Calculated properties

Crystal	Case	Method	Average partial charge from Bader analysis of 4 tellurium atoms 2.8 Å away from the defect center [e]	Average partial charge from Bader analysis of 11 cadmium atoms 4.7 Å away from the defect center [e]
CdTe	Hf at the Cd position (Hf(Cd)), net charge +2 e	r2SCAN meta-GGA	-0.78	0.60